DFT results

an O vacancy with added 2 H near the interface of amorphous Al2O3 on amorphous SiO2, 0.5 Å into the amorphous SiO2 from interface 1 by HISS (remark: one site in one model; a metastable level in HSE06; the passivant doesn't stay bonded at the defect; a nearby site is lower; a lower state of another sort isn't counted; the same calculation in HSE06 missed its lab check) -> E(+1/0) − EV, with EV of amorphous Al2O3 1.48 eV